Formula, Space group, Case, Functional, Result
CaZn3O4, R-3m, -, rigid-ion Morse (force field), volume 10 Å³ per atom
Cd2MnI5Cl, Cm, uniaxial strain ε = +1.5% along [100], r²SCAN, net moment 0.6 μB per atom
AgCN, P6mm, -, HSE06+D3(BJ), calculated band gap 2.5 eV
Nb2RuCu, Fm-3m, -, PBEsol, "density of states within about 0.2 eV of the Fermi level 1.256 states/eV per atom; mean Fermi velocity 2.553 10⁵ m/s; Drude plasma energy (mean over directions) 4.943 eV; resistivity times mean free path, ρλ (mean over directions) 7.091 10⁻¹⁶ Ω m²"